Calculated properties

Calculations on V₃BaRb₂F₁₂ [C2/m] with r²SCAN+U yield a saturation magnetic polarisation J_s of 0.28 T and a spin polarization at the Fermi level of 100 %.
Calculations on C₅H₉Cl₄FeN₂ [P2₁] with DFT-HSE06 yield a calculated lowest direct bandgap of 3.41 eV.
Calculations on Mg2AgGa [P4/mmm] with DFT-r2SCAN yield a CIELAB lightness L* of 92, an a* value of 0.00, a b* of 11 and a CIE 1976 a,b chroma of 11.
With DFT-r2SCAN, we obtain for ordered GeTe₀.₅Se₀.₅ [R-3m] a per-atom electron population of the occupied Ge(4s) states of 1.9, a Ge 4s-band center vs. VBM (occupied states) of -7.70 eV, a per-atom electron population of the occupied Ge(4p) states of 2.0, a per-atom electron population of the occupied Te(5s) states of 1.7, a Te 5s-band center vs. VBM (occupied states) of -11.74 eV and a per-atom electron population of the occupied Te(5p) states of 4.1.
With DFT-r2SCAN, we obtain for Ga₂ZnRu₄Fe [P4/mmm] a shear modulus of 105 GPa, a Young's modulus (Y) of 272 GPa, a transverse contraction ratio of 0.30, a D_calc of 10.4 g cm⁻³, a bulk modulus −V(∂P/∂V) of 226 GPa and an elastic anisotropy (universal index) of 0.76.
Calculations on ZrTi2Ni2Pd2As4 [Pm] with DFT-r2SCAN yield a per-atom electron population of the occupied Pd(4d) states of 9.2, a Pd 4d-band center vs. E_F (occupied states) of -3.76 eV, a per-atom electron population of the occupied As(4s) states of 1.6, an As 4s-band center vs. E_F (occupied states) of -12.11 eV, a per-atom electron population of the occupied As(4p) states of 3.8 and an As 4p-band center vs. E_F (occupied states) of -4.26 eV.
Calculations on Cu₂CsIBrCl [P2₁/m] with r²SCAN+rVV10 yield an electron mass 12° off the c-axis of 0.34 m_e, a m_e* along b of 0.43 m_e and a conduction-band effective mass 12° off the bc-plane normal of 0.45 m_e.
Calculations on SnCuNd [P6₃mc] with DFT-r2SCAN yield a DOS at the Fermi level (SOC included) of 0.15 per eV per atom.
Calculations on InCuNb [I4mm] with DFT-r2SCAN yield a bare plasma frequency ω_pl of 4.53 eV, an rms band velocity at the Fermi level of 6.12 ×10⁵ m/s, a bulk resistivity × electron mean free path of 15.2 ×10⁻¹⁶ Ω m², a lowest Drude plasma frequency of 2.69 eV, a maximum plasma frequency of 5.22 eV and a ρλ along the most favorable axis of 11.4 ×10⁻¹⁶ Ω m².
With DFT-r2SCAN, we obtain for V15Mn [Cmmm] a ⟨V_Bader⟩(V) of 13.0 Å³ and a ⟨V_Bader⟩(Mn) of 15.8 Å³.
With DFT-r2SCAN, we obtain for Zn₃Au₂Ba [P6/mmm] a magnitude of C_Q(Zn) of 16.6 MHz and a maximum zinc nuclear quadrupole resonance (NQR) frequency of 4.71 MHz.
With DFT-r2SCAN, we obtain for Au₃Cu₂Ba [P6/mmm] an imaginary part of the interband dielectric function at 0.5 eV of 97, an imaginary part of the interband dielectric function at 0.75 eV of 51, an imaginary part of the interband dielectric function at 1 eV of 28, an imaginary part of the interband dielectric function at 1.25 eV of 17, an imaginary part of the interband dielectric function at 1.5 eV of 13 and an imaginary part of the interband dielectric function at 2 eV of 7.3.
Calculations on Sr3HfRuO7 [I4mm] with DFT-r2SCAN yield a bare plasma frequency ω_pl of 1.86 eV, an rms band velocity at the Fermi level of 2.94 ×10⁵ m/s, a bulk resistivity × electron mean free path of 47.6 ×10⁻¹⁶ Ω m², a lowest Drude plasma frequency of 0.16 eV, a maximum plasma frequency of 2.27 eV and a ρλ along the most favorable axis of 31.9 ×10⁻¹⁶ Ω m².
With DFT-r2SCAN, we obtain for Sc6FeBi2 [P-62m] a shear modulus of 43.1 GPa, a Young's modulus (Y) of 107 GPa, a transverse contraction ratio of 0.24, a D_calc of 5.94 g cm⁻³, a bulk modulus −V(∂P/∂V) of 68.7 GPa and an elastic anisotropy (universal index) of 0.35.
With DFT-r2SCAN, we obtain for La2Pd3PtSi4 [P-4m2] a CIELAB lightness L* of 73, an a* value of 3, a b* of 1 and a CIE 1976 a,b chroma of 3.
With DFT-r2SCAN, we obtain for Zr₃BBi [Cmcm] an elastic modulus c11 of 204 GPa, an elastic modulus c12 of 85.8 GPa, an elastic modulus c13 of 70.7 GPa, an elastic modulus c22 of 150 GPa, an elastic modulus c23 of 78.7 GPa and an elastic modulus c33 of 256 GPa.